1. Sc4Sb2AsSe [P2/m]: r2SCAN states at the Fermi level 0.28 per eV per atom
2. GdCrBr6 [C2]: r²SCAN+U+rVV10 site moments (Gd) 6.96 μB, site moments (Cr) -2.91 μB